## BaZn₂GeAs (No. 107)
SevenNet-0 (machine-learned potential) results
formation enthalpy: -0.53 eV per atom

## Sc2Te (P-3m1)
MS-PBEl results
average volume per atom: 26.8 Å³/atom

## NbRuZn (P63/mmc)
HSE06 results
lowest zone-centre optic mode frequency (negative when imaginary): -203.6 cm^-1

## Zr₂Ru₃PdSi₃ (No. 38)
PBEsol results
mean density of states in a window of roughly ±0.2 eV centred on E_F: 0.674 states/eV per atom
arithmetic mean of the Voigt and Reuss shear moduli: 77.80 GPa
VRH Young's modulus: 208.1 GPa
polycrystalline Poisson's ratio ν (Hill average): 0.338
polycrystalline longitudinal elastic wave velocity v_l: 6.158 km s⁻¹
polycrystalline shear wave velocity: 3.050 km s⁻¹

## ScLaAgCu (No. 216)
r²SCAN results
average volume per atom: 22.6 Å³/atom

## FePt2Ni (P4/mmm)
EAM (force field) results
average volume per atom: 12.7 Å³/atom

## AgBC₄P₂N₂ (No. 35)
PBEsol results
remark: doubtful
electron band mass: 3.00 m_0

## IrPtGe (No. 216)
vdW-DF-cx results
remark: doubtful: it includes the strain energy of another functional's geometry
formation enthalpy: -0.09 eV per atom

## TaNbN (No. 157)
PBEsol results
electrical resistivity at 300 K: 29.3 μΩ-cm

## RaPbWO₆ (No. 149)
PET-MAD-S 1.6 (machine-learned potential) results
remark: without LO-TO splitting
ω_max(Γ): 760 cm^-1

## Mg₂Zn₃CdSe₄Te₂ (No. 8)
PET-OMAD-S (machine-learned potential) results
average volume per atom: 26.5 Å³/atom

## Zr₄S₇Te (No. 160)
BLYP results
electron band mass: 0.31 m_0

## W₂Pt₃ (No. 139)
HSE06 results
lowest zone-centre optic mode frequency (negative when imaginary): 61.82 cm^-1

## InCuSb₂ (No. 65)
PBEsol results
remark: without LO-TO splitting
ω_max(Γ): 221 cm^-1

## SrLaO4 (Cm), +0.75% biaxial strain in the (100) plane
PBEsol results
E_strained − E_unstrained: 0.493 meV atom⁻¹
average in-plane normal stress (+ tensile, − compressive): 0.613 GPa

## WV₃S₈ (No. 187), in the WMo₃S₈ lattice
r2SCAN+D3(BJ) results
mean density of states in a window of roughly ±0.4 eV centred on E_F: 0.201 states/eV per atom
spin polarization near the Fermi level: -54.43 %
largest local magnetic moment (spin contribution): 0.964 μ_B

## H₂InI₃Br₂ (No. 1)
LDA results
calculated band gap E_g: 2.13 eV

## LiCuSc₂Se₄ (No. 121), under +1.8% shear between [100] and [001]
PET-OMat-S (machine-learned potential) results
E_strained − E_unstrained: 0.306 meV atom⁻¹
tangential stress: 0.218 GPa

## Mg₃GeS₄ (No. 121)
PBEsol results
average volume per atom: 23.7 Å³/atom

## Ir5Ni (P4/mmm), -2% biaxial strain in the (110) plane
PBEsol results
lowest zone-centre optic mode frequency (negative when imaginary): 82.46 cm^-1

## VSi2 (Cmcm), on the lattice of TiSi2
HSE06 results
lowest zone-centre optic mode frequency (negative when imaginary): 128.1 cm^-1

## RbCdIrBrCl₅ (No. 1)
LAK results
remark: doubtful: it includes the strain energy of another functional's geometry
excess enthalpy over a mechanical mixture of P312 RbCdIrCl₆ and P312 RbCdIrBr₆: -1.144 meV atom⁻¹

## InAl2N3 (I-4m2)
revPBE0 results
calculated band gap E_g: 3.67 eV

## LaGa4 (I4/mmm)
MACE-MPA-0 (machine-learned potential) results
lowest zone-centre optic mode frequency (negative when imaginary): 26.89 cm^-1

## InAl₄N₅ (No. 44)
r²SCAN results
lattice parameter a: 3.163 Å
length of lattice vector b: 15.95 Å
lattice constant c: 4.481 Å
density: 4.300 g/cm³
mean nearest-neighbour distance: 1.910 Å

## CoNi₂InSb (No. 156)
LDA results
calculated band gap E_g: 0.00 eV

## Fe3PtMn2 (Cmmm)
PBEsol results
remark: doubtful
average volume per atom: 11.4 Å³/atom

## LiFeHf₂O₆ (No. 146)
Hartree-Fock results
K_0: 158 GPa

## Sc₄SnB₂Se (No. 187)
LDA results
formation enthalpy: -0.66 eV per atom

## vacancy-ordered double perovskite Cs₂RuBr₆
PBEsol+DMFT results
largest paramagnetic-state d-shell local moment at long times: 1.773 μ_B
largest instantaneous d-shell magnetic moment: 2.161 μ_B

## Hf8CN (Fm-3m), on the lattice of Ti8CN
SevenNet-l3i5 (machine-learned potential) results
remark: without LO-TO splitting
ω_max(Γ): 732 cm^-1

## LaAgCdSb₂ (No. 156), pressure: 2 GPa
PBEsol results
calculated band gap E_g: 0.16 eV